## Na₃Ti₁₄N₁₈ [No. 12]
r²SCAN results
crystal density: 4.74 g/cm^3
energy above the convex hull of competing phases: 69 meV per atom
cohesive energy per atom: 6.04 eV atom⁻¹
density of states at the Fermi level: 0.28 per eV per atom

## BeAl₆As₄Se₄ [No. 216]
r2SCAN+rVV10 results
crystal density: 3.86 g/cm^3
energy above the convex hull of competing phases: 15 meV per atom
cohesive energy per atom: 4.07 eV atom⁻¹

## Ni₃₀OsSi₉ [No. 8]
r²SCAN results
crystal density: 8.67 g/cm^3
energy above the convex hull of competing phases: 38 meV per atom
cohesive energy per atom: 5.10 eV atom⁻¹
density of states at the Fermi level: 0.62 per eV per atom

## Co₂Ni₈Pt₅ [No. 12]
r²SCAN results
crystal density: 13.84 g/cm^3
energy above the convex hull of competing phases: 68 meV per atom
cohesive energy per atom: 5.05 eV atom⁻¹
density of states at the Fermi level: 0.88 per eV per atom

## BiSbP₆ [No. 198]
r²SCAN results
crystal density: 3.06 g/cm^3
cohesive energy per atom: 3.06 eV atom⁻¹

## Fe₂CoPt [No. 123]
r²SCAN results
crystal density: 11.96 g/cm^3
energy above the convex hull of competing phases: 62 meV per atom
cohesive energy per atom: 5.15 eV atom⁻¹
density of states at the Fermi level: 0.46 per eV per atom

## NbRh3Pd2 [C2/m], no spin
r²SCAN results
crystal density: 11.63 g/cm^3
cohesive energy per atom: 5.53 eV atom⁻¹
density of states at the Fermi level: 0.841 per eV per atom

## ZrTi₄WO₁₃ [No. 12]
r2SCAN+rVV10 results
crystal density: 4.93 g/cm^3
energy above the convex hull of competing phases: 49 meV per atom
cohesive energy per atom: 6.92 eV atom⁻¹

## NaCl-type SnAs
r2SCAN+rVV10 results
crystal density: 6.85 g/cm^3
energy above the convex hull of competing phases: -8 meV per atom
cohesive energy per atom: 3.35 eV atom⁻¹
density of states at the Fermi level: 0.30 per eV per atom

## Ta7CuC8 [Fm-3m]
r²SCAN results
crystal density: 13.37 g/cm^3
cohesive energy per atom: 7.93 eV atom⁻¹
density of states at the Fermi level: 0.407 per eV per atom

## NbMoN₃ [No. 63]
PBEsol results
crystal density: 7.25 g/cm^3
energy above the convex hull of competing phases: 220 meV per atom
density of states at the Fermi level: 0.52 per eV per atom

## Sr4AgInTe2O12 [P-1]
r²SCAN results
crystal density: 6.15 g/cm^3
energy above the convex hull of competing phases: 1 meV per atom
cohesive energy per atom: 4.67 eV atom⁻¹

## Hg₄Cd₅ZnTe₂S₈ [No. 5]
r2SCAN+rVV10 results
crystal density: 6.15 g/cm^3
energy above the convex hull of competing phases: 45 meV per atom
cohesive energy per atom: 2.57 eV atom⁻¹

## Zr₂Mn₃Al₉ [No. 63]
r²SCAN results
crystal density: 4.41 g/cm^3
energy above the convex hull of competing phases: 90 meV per atom
cohesive energy per atom: 4.17 eV atom⁻¹
density of states at the Fermi level: 0.46 per eV per atom

## CrSi2-type NbGe₂
r²SCAN results
crystal density: 8.15 g/cm^3
energy above the convex hull of competing phases: -33 meV per atom
cohesive energy per atom: 5.06 eV atom⁻¹
density of states at the Fermi level: 0.47 per eV per atom
measured: density 8.2 g/cm³ (CrSi2 type, x-ray density)

## Pt₃Bi₄ [No. 166]
r2SCAN+D4 results
crystal density: 13.34 g/cm^3
energy above the convex hull of competing phases: 74 meV per atom
density of states at the Fermi level: 0.49 per eV per atom

## Cs2HfO2(O2) [C2/c]
r²SCAN results
crystal density: 6.06 g/cm^3
cohesive energy per atom: 5.07 eV atom⁻¹

## CsNaSiAs2 [Cmme]
r2SCAN+rVV10 results
crystal density: 3.80 g/cm^3
energy above the convex hull of competing phases: -17 meV per atom
cohesive energy per atom: 3.13 eV atom⁻¹

## Ta₂WMo₂O₁₄ [No. 166]
r2SCAN+rVV10 results
crystal density: 5.64 g/cm^3
cohesive energy per atom: 6.55 eV atom⁻¹

## LiSc₂Te₄ [No. 166]
r2SCAN+rVV10 results
crystal density: 5.19 g/cm^3
energy above the convex hull of competing phases: 78 meV per atom
cohesive energy per atom: 4.10 eV atom⁻¹
density of states at the Fermi level: 0.34 per eV per atom

## Sc₂RuSn [No. 225]
r²SCAN results
crystal density: 6.71 g/cm^3
energy above the convex hull of competing phases: 127 meV per atom
cohesive energy per atom: 4.96 eV atom⁻¹
density of states at the Fermi level: 0.50 per eV per atom

## Sr₃Ag₂As₃ [No. 71]
r²SCAN results
crystal density: 5.39 g/cm^3
energy above the convex hull of competing phases: 54 meV per atom
cohesive energy per atom: 3.43 eV atom⁻¹

## Mn₅SiB₂ [No. 140]
r²SCAN results
crystal density: 6.65 g/cm^3
cohesive energy per atom: 4.50 eV atom⁻¹
density of states at the Fermi level: 0.52 per eV per atom

## HgScInSnS₆ [No. 13]
r2SCAN+rVV10 results
crystal density: 4.78 g/cm^3
energy above the convex hull of competing phases: 39 meV per atom
cohesive energy per atom: 3.88 eV atom⁻¹